First-principles data

PBEsol run on ordered HgS0.2Se0.4Te0.4 [R3m], (11-20) slab, 4.4 Å thick layer finished: average nearest-neighbor distance ⟨d_NN⟩ = 2.597 angstrom, vertical distance between the film's topmost and bottommost nuclei = 3.049 angstrom, minimum distance between any two atoms = 2.456 angstrom